- tetragonal Sn$_{3}$GaAu$_{4}$Sr$_{2}$ (space group P$\bar{4}$m2, #115): r²SCAN Sr-4d N(E$_{F}$) per eV per Sr atom 0.39, Au-5d N(E$_{F}$) per eV per Au atom 0.11, Ga-4s N(E$_{F}$) per eV per Ga atom 0.13, Ga-4p N(E$_{F}$) per eV per Ga atom 0.44, Sn-5s N(E$_{F}$) per eV per Sn atom 0.056, Sn-5p N(E$_{F}$) per eV per Sn atom 0.51
- Ni(NO3)3 (space group Ima2): r2SCAN+U Ni-3d N(E$_{F}$) per eV per Ni atom 0.17, N-2p N(E$_{F}$) per eV per N atom 0.001, O-2p N(E$_{F}$) per eV per O atom 0.16
- orthorhombic ZnZr$_{6}$C$_{4}$ (space group Cmcm, #63): r²SCAN Zr-4d N(E$_{F}$) per eV per Zr atom 0.56, Zn-3d N(E$_{F}$) per eV per Zn atom 0.029, C-2p N(E$_{F}$) per eV per C atom 0.10
- Rh4IrCu (space group C2/m): r²SCAN Rh-4d N(E$_{F}$) per eV per Rh atom 1.62, Ir-5d N(E$_{F}$) per eV per Ir atom 0.98, Cu-3d N(E$_{F}$) per eV per Cu atom 0.46
- monoclinic GaBa$_{2}$GeAs (space group P2$_{1}$/m, #11): r2SCAN+rVV10 Ba-5d N(E$_{F}$) per eV per Ba atom 0.028, Ga-4s N(E$_{F}$) per eV per Ga atom 0.00, Ga-4p N(E$_{F}$) per eV per Ga atom 0.037, Ge-4s N(E$_{F}$) per eV per Ge atom 0.00, Ge-4p N(E$_{F}$) per eV per Ge atom 0.011, As-4s N(E$_{F}$) per eV per As atom 0.00
- tetragonal W$_{4}$VTa (space group P4/mmm, #123): r²SCAN Ta-5d N(E$_{F}$) per eV per Ta atom 0.30, V-3d N(E$_{F}$) per eV per V atom 0.48, W-5d N(E$_{F}$) per eV per W atom 0.26
- orthorhombic Zn$_{3}$RhBa (space group Imma, #74): r²SCAN Ba-5d N(E$_{F}$) per eV per Ba atom 0.89, Rh-4d N(E$_{F}$) per eV per Rh atom 0.25, Zn-3d N(E$_{F}$) per eV per Zn atom 0.009
- Ti3PdAl2 (space group Cmmm): r²SCAN Ti-3d N(E$_{F}$) per eV per Ti atom 0.69, Pd-4d N(E$_{F}$) per eV per Pd atom 0.22, Al-3p N(E$_{F}$) per eV per Al atom 0.20
- monoclinic Nb$_{4}$CTe$_{5}$ (space group C2/m, #12): r²SCAN Nb-4d N(E$_{F}$) per eV per Nb atom 0.49, C-2p N(E$_{F}$) per eV per C atom 0.031, Te-5s N(E$_{F}$) per eV per Te atom 0.007, Te-5p N(E$_{F}$) per eV per Te atom 0.17
- cubic MgSc$_{3}$S (space group Pm$\bar{3}$m, #221): r²SCAN Sc-3d N(E$_{F}$) per eV per Sc atom 0.86, S-3p N(E$_{F}$) per eV per S atom 0.022
- tetragonal IrNi$_{3}$Sc$_{2}$Si$_{4}$ (space group P$\bar{4}$m2, #115): r²SCAN Sc-3d N(E$_{F}$) per eV per Sc atom 0.63, Ni-3d N(E$_{F}$) per eV per Ni atom 0.28, Ir-5d N(E$_{F}$) per eV per Ir atom 0.37, Si-3p N(E$_{F}$) per eV per Si atom 0.21
- Zr3InN (space group Pmmm): r²SCAN Zr-4d N(E$_{F}$) per eV per Zr atom 0.90, In-5s N(E$_{F}$) per eV per In atom 0.015, In-5p N(E$_{F}$) per eV per In atom 0.21, N-2p N(E$_{F}$) per eV per N atom 0.055
- La2Mg4IrAg (space group Amm2): r²SCAN La-5d N(E$_{F}$) per eV per La atom 0.95, La-4f N(E$_{F}$) per eV per La atom 0.10, Ir-5d N(E$_{F}$) per eV per Ir atom 0.32, Ag-4d N(E$_{F}$) per eV per Ag atom 0.028
- Ti4Co2Al5 (space group P2/m): r²SCAN Ti-3d N(E$_{F}$) per eV per Ti atom 0.56, Co-3d N(E$_{F}$) per eV per Co atom 0.34, Al-3p N(E$_{F}$) per eV per Al atom 0.16
- monoclinic Pt$_{6}$PdFe$_{3}$ (space group P2$_{1}$/m, #11): r²SCAN Fe-3d N(E$_{F}$) per eV per Fe atom 0.77, Pd-4d N(E$_{F}$) per eV per Pd atom 0.62, Pt-5d N(E$_{F}$) per eV per Pt atom 0.42
- orthorhombic In$_{9}$Ag$_{2}$Sr$_{3}$ (space group Immm, #71): r²SCAN Sr-4d N(E$_{F}$) per eV per Sr atom 0.26, Ag-4d N(E$_{F}$) per eV per Ag atom 0.036, In-5s N(E$_{F}$) per eV per In atom 0.048, In-5p N(E$_{F}$) per eV per In atom 0.20
- monoclinic In$_{14}$Ca$_{13}$ (space group C2/m, #12): r²SCAN Ca-3d N(E$_{F}$) per eV per Ca atom 0.36, In-5s N(E$_{F}$) per eV per In atom 0.034, In-5p N(E$_{F}$) per eV per In atom 0.46
- Hf3C2N (space group Immm): r²SCAN Hf-5d N(E$_{F}$) per eV per Hf atom 0.23, C-2p N(E$_{F}$) per eV per C atom 0.11, N-2p N(E$_{F}$) per eV per N atom 0.087
- tetragonal CuNi$_{15}$Sb$_{4}$ (space group P4/mmm, #123): r²SCAN Ni-3d N(E$_{F}$) per eV per Ni atom 0.56, Cu-3d N(E$_{F}$) per eV per Cu atom 0.13, Sb-5s N(E$_{F}$) per eV per Sb atom 0.017, Sb-5p N(E$_{F}$) per eV per Sb atom 0.31
- orthorhombic Ni$_{5}$LaSi$_{2}$ (space group Immm, #71): r²SCAN La-5d N(E$_{F}$) per eV per La atom 0.42, La-4f N(E$_{F}$) per eV per La atom 0.049, Ni-3d N(E$_{F}$) per eV per Ni atom 0.50, Si-3p N(E$_{F}$) per eV per Si atom 0.32
- tetragonal Ag$_{2}$Cu$_{5}$ (space group I4/mmm, #139): r²SCAN Cu-3d N(E$_{F}$) per eV per Cu atom 0.093, Ag-4d N(E$_{F}$) per eV per Ag atom 0.043
- rhombohedral NpEuP$_{2}$ (space group R$\bar{3}$m, #166): r²SCAN Eu-5d N(E$_{F}$) per eV per Eu atom 0.17, Eu-4f N(E$_{F}$) per eV per Eu atom 3.68, Np-6d N(E$_{F}$) per eV per Np atom 0.16, Np-5f N(E$_{F}$) per eV per Np atom 0.61, P-3p N(E$_{F}$) per eV per P atom 0.11
- trigonal Ni$_{6}$Zr$_{2}$Ge (space group P$\bar{3}$m1, #164): r²SCAN Zr-4d N(E$_{F}$) per eV per Zr atom 0.61, Ni-3d N(E$_{F}$) per eV per Ni atom 0.61, Ge-4s N(E$_{F}$) per eV per Ge atom 0.038, Ge-4p N(E$_{F}$) per eV per Ge atom 0.40
- orthorhombic Rh$_{5}$Hf$_{6}$Mg (space group Immm, #71): r²SCAN Hf-5d N(E$_{F}$) per eV per Hf atom 0.61, Rh-4d N(E$_{F}$) per eV per Rh atom 0.40
- cubic In$_{2}$Y$_{6}$N (space group Fm$\bar{3}$m, #225): r²SCAN Y-4d N(E$_{F}$) per eV per Y atom 1.04, In-5s N(E$_{F}$) per eV per In atom 0.005, In-5p N(E$_{F}$) per eV per In atom 0.18, N-2p N(E$_{F}$) per eV per N atom 0.14
- Sc4Fe3Ga16 (space group P4/mmm): r²SCAN Sc-3d N(E$_{F}$) per eV per Sc atom 0.40, Fe-3d N(E$_{F}$) per eV per Fe atom 0.87, Ga-4s N(E$_{F}$) per eV per Ga atom 0.030, Ga-4p N(E$_{F}$) per eV per Ga atom 0.16
- CuInAl (space group P4/nmm): r²SCAN Cu-3d N(E$_{F}$) per eV per Cu atom 0.061, In-5s N(E$_{F}$) per eV per In atom 0.060, In-5p N(E$_{F}$) per eV per In atom 0.30, Al-3p N(E$_{F}$) per eV per Al atom 0.29
- hexagonal Zn$_{6}$HfY$_{2}$ (space group P6/mmm, #191): r²SCAN Y-4d N(E$_{F}$) per eV per Y atom 0.90, Hf-5d N(E$_{F}$) per eV per Hf atom 1.38, Zn-3d N(E$_{F}$) per eV per Zn atom 0.015
- trigonal PtIrCa$_{6}$ (space group P$\bar{3}$1c, #163): r²SCAN Ca-3d N(E$_{F}$) per eV per Ca atom 0.36, Ir-5d N(E$_{F}$) per eV per Ir atom 0.12, Pt-5d N(E$_{F}$) per eV per Pt atom 0.053
- monoclinic Pd$_{3}$NiZrHf$_{2}$As$_{4}$ (space group Pm, #6): r²SCAN Hf-5d N(E$_{F}$) per eV per Hf atom 0.14, Zr-4d N(E$_{F}$) per eV per Zr atom 0.13, Ni-3d N(E$_{F}$) per eV per Ni atom 0.10, Pd-4d N(E$_{F}$) per eV per Pd atom 0.056, As-4s N(E$_{F}$) per eV per As atom 0.003, As-4p N(E$_{F}$) per eV per As atom 0.053
- orthorhombic PtSr$_{2}$ (space group Pnnm, #58): r²SCAN Sr-4d N(E$_{F}$) per eV per Sr atom 0.23, Pt-5d N(E$_{F}$) per eV per Pt atom 0.036
- orthorhombic Rh$_{5}$Ge$_{3}$ (space group Pbam, #55): r²SCAN Rh-4d N(E$_{F}$) per eV per Rh atom 0.81, Ge-4s N(E$_{F}$) per eV per Ge atom 0.034, Ge-4p N(E$_{F}$) per eV per Ge atom 0.18